MnAl1−xGax (x = 0.75) (space group P4/mmm, #123), random solid solution | r²SCAN | volume per atom: 14.1 A^3/atom
TaFeAs (space group Pnma, #62) | r²SCAN | volume per atom: 13.9 A^3/atom